Formula & Symmetry & System & Functional & Remark & Calculated energy gap [eV] & experiment \\
\hline
Mn4Co8ZnIn3 & Pm-3m & +1% biaxial strain in the (110) plane, other dimensions held & DFT-HSE06 & - & 0.0 & - \\
tetragonal Au2CdGeTe4 & I-42m, no. 121 & - & SCAN & - & 0.0 & - \\
trigonal lead manganese cadmium fluoride (PbMnCdF6) & P312, no. 149 & - & DFT-HSE06 & - & 3.8 & - \\
cubic Zr-Au-Al compound ZrAu2Al & Fm-3m, no. 225 & - & DFT-HSE06 & - & 0.0 & - \\
Tl2CrFCl3 & Immm & - & DFT-r2SCAN & doubtful: the gap is so narrow that the bands may be crossed or inverted & 0.1 & - \\
monoclinic Mg2SiGeO6 & C2/m, no. 12 & - & TASK & - & 5.7 & - \\
TiO2 & P63/mmc & - & evGW0@r2SCAN & - & 6.5 & TiO2 (phase not stated): band gap 3.04 eV \\
monoclinic tungsten germanide (W2Ge3) & C2/m, no. 12 & - & EV93 & - & 0.0 & - \\